{"formula": "adsorbed H₂ on β-Si₃N₄(0001) terminated with 6.0 F plus 6.0 NH per nm²", "case": "coverage 0.67 per nm², intact", "xc": "r²SCAN+rVV10", "closest nonbonded contact between adsorbate H and surface F [Å]": 2.59, "largest change in H-H bond length on adsorption [Å]": 0.003}